FeB-type zirconium monogermanide, (110)-oriented surface
functional: r²SCAN
surface formation energy: 1.49 J/m2